DFT results

trigonal Ba$_8$Pt$_8$MoTe$_7$O$_{48}$(10$\bar{1}$1) [P312]
functional: r²SCAN
remark: may be polar
surface energy per unit area: 1.00 J/m²

monoclinic Ni$_2$V$_4$O$_9$(20$\bar{3}$) [Cc]
functional: r2SCAN+rVV10
surface energy per unit area: 1.49 J/m²